Computed values

## cubic Ni23B6 (Fm-3m, #225), neutral B vacancy (VB), 29-atom cell, B-rich
DFT-PBE results
formation energy: 1.8 eV

## CdZnSSe (Pmm2), neutral Cd interstitial, 32-atom cell, from the pure elements
DFT-PBE results
formation energy: 2.7 eV